crystal	symmetry	case	method	remark	result
Al1 Ca5 Mg4	P4/mmm, no. 123	(101) facet, 7.6 Å thin film	r2SCAN	doubtful	electronic density of states near the Fermi level (within about 0.2 eV) 0.873 states/eV per atom
neptunium disilicide (NpSi<sub>2</sub>)	C2/c, no. 15	substitutional Nb on the Np site, sublattice concentration 1/8	PBEsol	-	lattice constant a 5.424 Å; b-axis lattice constant 5.419 Å; c-axis length 7.523 Å; ⟨d⟩ from the doped site to its 12 NNs 2.933 Å; ΔV<sub>atom</sub>/V<sub>atom</sub> -2.179 %
Ag2 Cl6 Pb1 Sn1	R3, no. 146	-	DD-r2SCANH	-	calculated largest E<sub>g</sub> near the Fermi energy 4.908 eV; calculated gap between the highest occupied and lowest unoccupied levels 4.908 eV
Zr2Ni2Au	P4/mbm	-	r2SCAN	-	electronic density of states near the Fermi level (within about 0.4 eV) 0.650 states/eV per atom
S4 Se2 Sn3	R3, no. 146	2D slab, 1L	HISS	-	calculated lowest direct bandgap 2.689 eV; harmonic mean of the directional hole effective masses 0.514 m₀
Ge1 Li4 S6 Si1	Cm, no. 8	-	PET-MAD-S 1.6 (machine-learned potential)	-	volume per atom 19.7 Å^3/atom
B1 Cu1 Ir1	Fdd2, no. 43	(100) facet, 8.6 Å thin film	r2SCAN+SOC	doubtful: it includes the strain energy of another functional's geometry	surface energy per unit area 2.13 J/m²
hafnium digermanide (HfGe<sub>2</sub>)	P6<sub>2</sub>22, no. 180	(0001) facet, 11.6 Å thin film	r2SCAN	doubtful	electronic density of states near the Fermi level (within about 0.2 eV) 0.454 states/eV per atom
Co2 Si1 Zn1	Cmmm, no. 65	-	r2SCAN+rVV10	-	calculated E<sub>g</sub> 0.00 eV
aluminum arsenate (AlAsO<sub>4</sub>)	Cmmm, no. 65	substitutional N on the O site (next to 2 Al and 1 As), sublattice concentration 1/32	HSE06	-	ΔE<sub>sub</sub> 4.90 eV
La14YAl	P4/mmm	neutral Al-on-La antisite (site 1 of 5), 32-atom cell	r2SCAN	-	mean outward relaxation of the nearest neighbours around the defect -0.160 Å; greatest distance moved by any host atom 0.219 Å
tin sesquiselenide (Sn<sub>2</sub>Se<sub>3</sub>)	Pnma, no. 62	(001) facet, 21.4 Å thin film	PET-OMAD-S (machine-learned potential)	-	surface energy per unit area 0.11 J/m²
Cu1 In5 S4 Se4	P-42m, no. 111	neutral S-on-Se antisite, 28-site supercell	r2SCAN	-	mean outward relaxation of the nearest neighbours around the defect -0.042 Å; greatest distance moved by any host atom 0.048 Å
Sn1 Ti1 Zr1	P-62m, no. 189	-	MS-B86bl	-	enthalpy of formation -0.53 eV/atom
Cu1 O2 Sr1	-	(100) surface slab, thickness ≈ 9 Å, Ni substituted for the outermost Cu	r2SCAN	-	electronic density of states near the Fermi level (within about 0.2 eV) 0.232 states/eV per atom; spin polarization around the Fermi energy 18.42 %; largest on-site spin moment 1.329 Bohr magnetons
Mg1 O4 Si1 Zn1	Pmc2<sub>1</sub>, no. 26	neutral Mg monovacancy, 28-site supercell	r2SCAN	-	cell spin magnetic moment 2 Bohr magnetons; largest on-site spin moment 0.238 Bohr magnetons